First-principles data

compound & space group & system & functional & remark & result \\
\hline
the gas-phase ligand exchange WH2Cp2 + Al(CH3)3 → WH2(CH3)Cp + Al(CH3)2Cp & - & - & transition-state theory with Eckart tunneling on PBE0-D3(BJ)//ωB97X-D3(BJ) & not checked against measurements; part of the path wasn't followed, so the barrier may be higher & log10 of the rate constant in cm³ molecule⁻¹ s⁻¹ (100 °C, high-pressure limit) -38.7; log10 of the rate constant in cm³ molecule⁻¹ s⁻¹ (200 °C, high-pressure limit) -32.2; log10 of the rate constant in cm³ molecule⁻¹ s⁻¹ (300 °C, high-pressure limit) -29.1; log10 of the rate constant in cm³ molecule⁻¹ s⁻¹ (400 °C, high-pressure limit) -27.2 \\
non-crystalline SiO2 with 4.1 surface OH groups per square nanometer & - & reaction [CO2]H* + RuO4 → [CO2]ORuO2(OH)* at a full inhibitor layer of HCOOH (bound by HCOOH + OH* → CHO2* + H2O; 4.1 per nm²), less one molecule per cell,, lateral cell area 1.45 nm², under 10 Pa of gas & transition-state theory on r2SCAN+rVV10 & not checked against measurements; one patch of a glass that a learned potential made; the reference layer relaxed to a lower form; the slab has a lower form; with estimated vibrations & Arrhenius activation energy of the reaction from the adsorbed state (250 °C) 0.79 eV; log10 of the prefactor of the reaction from the adsorbed state in s⁻¹ (250 °C) 11.8; log10 of the rate constant of the reaction from the adsorbed state in s⁻¹ (250 °C) 4.1; log10 of the reverse rate constant in s⁻¹ (250 °C) -6.0; log10 of the reaction probability per collision (250 °C) -5.4 \\
rhombohedral AlF3 & - & silicon incorporated on the fluorine sublattice & G0W0 from r2SCAN + r2SCAN relaxation energies & the host's gap may be too narrow; not converged with the cell's size; not checked against measurements & transition level above valence band (+1/0) 9.17 eV; transition level above valence band (0/-1) 10.40 eV; transition level above valence band (-1/-2) 11.53 eV \\
atomic hydrogen incorporated interstitially just below the (111)-oriented Cu surface & - & H coverage 9.9 atoms/nm² (5 per cell), most weakly bound atom at its most stable subsurface site within 2.15 Å of the surface, the rest staying adsorbed & BEEF-vdW on rescaled rev-vdW-DF2 geometries & the same calculation in rev-vdW-DF2 missed its lab check on pure metals & energy relative to H on the surface 0.55 eV \\
MoO2Br adsorbate on the Si termination of hexagonal MoSi2(10-11) & - & - & detailed balance with unit sticking on r2SCAN+rVV10//rev-vdW-DF2 & the same calculation in rev-vdW-DF2 missed its lab check on binding energies & log10 of the desorption rate constant in s⁻¹ (200 °C) -35.1; log10 of the desorption rate constant in s⁻¹ (300 °C) -25.7; log10 of the desorption rate constant in s⁻¹ (400 °C) -19.1 \\
am-InGaZnO4 & - & O atom (bonded to 2 In and 1 Ga; 3.14 Å from the defect) at interstitial H (charge -1; as H on metal; nearest metals In at 1.9 Å, In at 2.2 Å, Ga at 2.6 Å, Ga at 2.6 Å and Zn at 2.8 Å) & HSE06 on r2SCAN geometries & such values missed their lab check; a learned potential made the glass; usually not the lowest form at this charge & quadrupole coupling C_Q of ¹⁷O 5.73 MHz \\
amorphous Si3N4 with 4.3 × 10¹⁴ F/cm² and 4.3 × 10¹⁴ NH/cm² & - & etch step (*N)SiF3 + H2O(g) → *NH + SiF3(OH)(g) (H2O breaking the last Si-N back bond; once the site has reacted with 2 HF), reaction site: Si, initial bonds to F: 1.57, 1.57 and 1.58 Å, to N: 1.68 Å, bond broken: 1.68 Å, cell area: 1.16 nm² & transition-state theory on HSE06-D3(BJ)//r2SCAN+rVV10 & r2SCAN+rVV10 missed its lab check on barriers; a higher saddle may lie on the way; its edge-sharing tetrahedra may be unusually reactive; one patch of a glass that a learned potential made; one site of one small amorphous model; the reference surface relaxed to a lower form; the surface is metastable, as it has a lower form & log10 of the rate of crossing the barrier in s⁻¹ (from the gas at 1 Torr, per free site, 25 °C) -10.3; log10 of the rate of crossing the barrier in s⁻¹ (from the gas at 1 Torr, per free site, 250 °C) -5.2; log10 of the rate of crossing the barrier in s⁻¹ (from the gas at 1 Torr, per free site, 600 °C) -2.3; log10 of the rate constant of crossing the barrier in s⁻¹ (from the adsorbed state, 25 °C) -9.8; log10 of the rate constant of crossing the barrier in s⁻¹ (from the adsorbed state, 250 °C) -0.4; log10 of the rate constant of crossing the barrier in s⁻¹ (from the adsorbed state, 600 °C) 4.5 \\
Ru(PhEt)(chd) adsorbed on Ru(10-15) & - & PhEt: ethylbenzene, chd: 1,3-cyclohexadiene & rev-vdW-DF2 & this method missed its lab check on binding energies; a bond is so stretched that an adsorbate may be little more than its pieces; some starts fell apart, so it may be short-lived & harmonic free energy of adsorption at 10 Pa (200 °C) -4.16 eV; harmonic free energy of adsorption at 10 Pa (300 °C) -3.85 eV; harmonic free energy of adsorption at 10 Pa (400 °C) -3.55 eV \\
an SnS-type monolayer of SnTe & - & at -2% biaxial strain, relaxed from a polar start & PBEsol with spin-orbit coupling & not checked against measurements; it has no polar well & valence band maximum relative to the vacuum above (at 0.80 of the way from Γ to Y) -3.689 eV; conduction band minimum relative to the vacuum above (at 0.80 of the way from Γ to X) -3.395 eV \\
CoSi2 & Fm-3m & fluorite-type structure, in tension along [221], other stresses relaxed & r2SCAN & this method missed its lab check; the functionals may not fail in the same way & ideal tensile strength (first peak of the true stress) 14.9 GPa; ratio of the ideal strength to the Young's modulus 0.062 \\
surface reaction RhCl(CO)2(ads) + AlH2(ads) → Rh(CO)2(ads) + AlH2Cl(ads) on Rh(111) & - & - & r2SCAN+rVV10//rev-vdW-DF2 & the same calculation in rev-vdW-DF2 missed its lab check; a bond is so stretched that an adsorbate may be little more than its pieces; the barrier may be far too high, as the path may not begin at the reactant's lowest pose; only an estimate, as no saddle converged; the slab's lower magnetic state isn't used; further bonds break past the saddle & activation barrier from the separately adsorbed reactants 0.60 eV \\
Zn-substituted W(110) (one host atom replaced in the top layer) & - & - & r2SCAN+rVV10 on rescaled rev-vdW-DF2 geometries & the same calculation in rev-vdW-DF2 missed its lab check on pure metals & substitution energy (Zn taken from solid Zn, W returned to solid W) -0.14 eV; segregation energy (from the like site 4.4 Å deep, negative if this site is favored) -1.33 eV \\
TiN(001)/ZrO2(010)/TiN(001) heterostructure with ZrO2 in the monoclinic phase & - & N atom (bonded to 5 Ti at 2.12 to 2.27 Å and 1 Zr at 2.27 Å; in the electrode's outer plane) in a stack & LAK ΔSCF on r2SCAN geometries & atoms' shifts narrowly missed their lab check; one small model of the interface; the stack has a lower, rebuilt form; the stack's own moments are left out & core-level N 1s binding energy (from the Fermi level, calibrated to one measured line) 396.92 eV; core-level N 1s binding-energy shift (relative to the mean line inside the electrode) -0.04 eV \\
4H-SiC & - & vacancy on the carbon sublattice next to chlorine incorporated on the carbon sublattice, kk configuration on C sites, total magnetic moment 0 μ_B for q = +3 and 1 μ_B for q = +2, metastable configuration for q = +3 & HISS & from an extrapolated curve; such barriers missed their lab check, and real ones can be far lower & classical capture barrier from the configuration-coordinate curves (electron capture at charge +3) 1.15 eV \\
O2 molecule at an interstitial site in amorphous InGaZnO with an In:Ga:Zn ratio of 2:3:1 & - & adjacent to a void, where the charge 0 state is a triplet O2 molecule with no metal bound to either O, Fermi energy at the conduction band edge, relative to gaseous O2 & DD-PBE0 & a learned potential made the glass; not checked against measurements, and a related check on crystals missed; without dispersion; one site in one model; includes a lasting rearrangement of the glass & formation energy (charge -2) -1.37 eV \\
amorphous MoO3 with an OH density of 4.1 nm⁻², as a model of native Mo oxide & - & reaction Mo(NMe2)4 → Mo(NMe2)3* + NMe2* (with one of the surface's O pulled off it and onto the Mo; Mo(NMe2)4 = tetrakis(dimethylamido)molybdenum), lateral cell area 1.46 nm², under 10 Pa of gas & transition-state theory on HSE06-D3(BJ)//r2SCAN+rVV10 & r2SCAN+rVV10 missed its lab check on sticking probabilities; from a constrained structure, not a true saddle; its electronic state is in doubt; one patch of a glass that a learned potential made; other bonds change too; with estimated vibrations & log10 of the net rate per site in s⁻¹, ignoring competing reactions (150 °C) -12.7; log10 of the net rate per site in s⁻¹, ignoring competing reactions (250 °C) -7.9; log10 of the net rate per site in s⁻¹, ignoring competing reactions (350 °C) -4.7; log10 of the net rate per site in s⁻¹, ignoring competing reactions (450 °C) -2.3 \\
gas-phase reaction SeH(OEt) → Se + EtOH & - & - & transition-state theory on CCSD(T)//PBE0-D3(BJ) & not checked against measurements; the products need a change of spin & log10 of the high-pressure rate constant in s⁻¹ (200 °C) -5.2; log10 of the high-pressure rate constant in s⁻¹ (300 °C) -2.0; log10 of the high-pressure rate constant in s⁻¹ (400 °C) 0.3 \\
ruthenium silicide RuSi & #221 & unsupported (111) film with a thickness of 1.77 nm, made, 21-layer slab, Si-terminated on both sides & r2SCAN & - & density of states at the Fermi level 0.163 states/(eV atom) \\
monoclinic HfO2 & - & phosphorus incorporated on the oxygen sublattice, charge +1, on the O site with 3 Hf at 2.04 to 2.14 Å, atom: P with 1 O at 1.78 Å and 3 Hf at 2.48 to 2.56 Å, part of the defect & r2SCAN & - & Bader charge of P (ground state) -0.27 e \\
gas-phase fragmentation of the MoO2Cl(NH2)⁻ anion to MoO2Cl⁻ and neutral NH2 & - & - & ωB97M-V//ωB97X-D3(BJ) & not checked against measurements; a structure keeps a stray imaginary mode; a ground state's spin is unsure & dissociation energy at 0 K 3.27 eV \\
SiH4 adsorbed on GaAs(110) with one OH on each top Ga and one H on each top As & - & adsorbed without dissociation, 0.74/nm² & r2SCAN+rVV10 & the surface is metastable, as it has a lower form & shortest nonbonded distance from adsorbate Si to surface O 3.00 Å; largest change in Si-H bond length on adsorption 0.006 Å \\
rhombohedral LaAlO3 & R-3c & F migration by the interstitial mechanism, path: the lowest for long-range travel, charge -1 & PBEsol & rough, as the host's stress is far from linear; a rival form or path lies close; depends on the cell's size; not checked against measurements & migration volume (positive if pressure raises the barrier) 5.3 Å³; slope of the migration barrier with tensile biaxial strain in the (001) plane -431 meV/%; slope of the migration barrier with tensile strain under uniaxial stress along [100] (minimum over orientations) -181 meV/%; slope of the migration barrier with tensile strain under uniaxial stress along [100] (maximum over orientations) 95 meV/% \\
F-terminated α-Al2O3(0001) (15.3 F/nm²) & - & ligand transfer F* + BCl3 → Cl* + BFCl2, which hands Cl to a top Al atom (originally bonded to 3 O and 3 F), periodic surface cell, 1.37 nm² in area & r2SCAN+rVV10 & - & zero-point correction to the activation barrier (from the adsorbed state) -0.02 eV; zero-point correction to the transition-state energy (relative to the separated reactants) -0.01 eV; zero-point correction to the adsorption energy before reaction 0.01 eV \\
S substituting for Sc at the coincidence interface of Al3Sc(111) with Si-terminated 3C-SiC(111) & - & Γ = 1/1.16 atoms/nm², 4:13 interface supercell, twisted by 13.9°, SiC lattice strained 4.1% and 4.1% & RPBE & the same calculation in r2SCAN missed its lab check; an idealized interface, with no sites tried inside the SiC; the conductor would break within itself first; includes a transfer of charge that parted faces wouldn't have & Rice-Wang change in the work of separation per solute atom (negative if embrittling) (solute on the SiC fracture surface) -0.18 eV \\